Computed values

formula & case & method & remark & energy relative to the bulk rock salt (Fm-3m) phase and free H2O at 0 K [meV per cation] \\
\hline
a free-standing (100) film of 8 cation layers cut from rock salt (Fm-3m) MgO & 2×2 cell, with 2 H2O taken up on each face per 35 Å² cell & r2SCAN on r2SCAN+rVV10 geometries & not checked against measurements & 61.6 \\